Simulation summary

| crystal | case | theory | remark | result |
|---|---|---|---|---|
| Si(111) surface with each topmost Si atom bonded to one H atom | etch step (*Si)3Si• + NF3(g) → (*Si)3SiF + NF2(g) (the dangling bond taking F from NF3), 1.15 nm² cell | rev-vdW-DF2//r2SCAN+rVV10 | not checked against measurements | E$_{ads}$ = E(surface + reactant) − E(surface) − E(reactant) -0.15 eV; net energy change from isolated reactants to isolated products -3.03 eV; E(adsorbed products) − E(separated reactants) -3.15 eV; desorption energy of the gas-phase product 0.12 eV |
| amorphous SiO2 with 1.4 free OH per nm² | etch step (*O)SiF3 + HF(g) → *OH + SiF4(g) (HF breaking the last Si-O back bond; once the site has reacted with 2 HF), at the Si that starts bonded to F at 1.56, F at 1.57, F at 1.58 and O at 1.59 Å, whose 1.59 Å bond breaks, 1.45 nm² cell | HSE06-D3(BJ)//r2SCAN+rVV10 | not checked against measurements; one patch of a glass that a learned potential made; one site of one small amorphous model; the surface is metastable, as it has a lower form | E$_{ads}$ = E(surface + reactant) − E(surface) − E(reactant) -0.43 eV; net energy change from isolated reactants to isolated products 0.10 eV; reaction energy from separated reactants to separated products at the most favorable site found -0.03 eV; E(adsorbed products) − E(separated reactants) -0.15 eV; desorption energy of the gas-phase product 0.25 eV |